α-AlF3(01-12), six-coordinated site, reaction Al(OH)2* + F* + H2O(g) → Al(OH)3* + HF(g) at a top Al atom (originally bonded to 6 F), 1.92 nm² cell / r2SCAN+rVV10 (remark: not checked against measurements; a state may be metastable) / reaction energy of the ligand's uptake 0.15 eV
Si30C10O55H30 supercell representing OSG (SiCOH) with 1 terminal methyl per 3 Si, reaction Si-CH3 + CH3OH → Si-OCH3 + CH4 of one molecule with one Si-CH3 bond, at one 1.83 Å bond picked as typical, with the attacked Si bonded to O at 1.61, O at 1.63, O at 1.65 and C at 1.83 Å, and the leaving C to 3 H and 1 Si at angles of 110°, 111° and 112° to the bond, at the transition state / r2SCAN+rVV10 (remark: the glass is a bond-switching model) / ν_imag (rest of the glass frozen) 991 1/cm / d(Si–C) between the attacked and leaving atoms 2.13 Å / internuclear distance r between the attacked silicon and the oxygen of the attacking molecule 1.86 Å / O(molecule)–H(transferred) distance 1.29 Å / r(leaving C···transferred H) 1.31 Å